## Am1 Li3 Sb2 [P-3m1]
DFT (r2SCAN) results
formation energy from the elements: -0.9 eV per atom